Computed values

Calculations on a (010)-oriented surface of Li₂AgBr₃ (C2/m) (thickness t = 6.0 Å) with PBE+D3 yield a surface energy of 0.45 J/m2. Calculations on MgZn2As2P4 (P-42m) with PBEsol yield a density of states within about 0.4 eV of the Fermi level of 0.251 states/eV per atom. Calculations on a two-dimensional structure of BiTeI (P6₃mc) (4 monolayers) with PET-OMat-S+D3(BJ) (machine-learned potential) yield a cleavage energy of 0.29 J/m2. With LDA, we obtain for a neutral Oᵢ center in TaW₃S₄Se₄ (P3m1) (36-atom simulation cell) a density of states within about 0.4 eV of the Fermi level of 0.196 states/eV per atom. Calculations on a neutral Se_Te center in WTiSe₂Te₂ (P6̄m2) (24-atom cell, μi = μi(pure element)) with PET-MAD-S 1.6 (machine-learned potential) (remark: doubtful: it includes the strain energy of another functional's geometry) yield a formation energy of -0.97 eV. With EAM (force field), we obtain for the (001) surface of Ni3Al4 (C2/m) (9.0 Å film) a surface energy of 1.64 J/m2. Calculations on a sheet of InGaS2 (R3m) (1 layer) with HSE06@PBE (remark: doubtful) yield an electron affinity of 4.20 eV. Calculations on a two-dimensional structure of TiSTe (P3m1) (4 monolayers) with rVV10 (remark: doubtful) yield a work function of 5.21 eV.